First-principles data

AuInSnTe4 (I-4) by r2SCAN+rVV10 => formation energy per atom -0.22 eV/atom
LuNiCd5 (C2/m) by r2SCAN => volume 20.1 Å³ per atom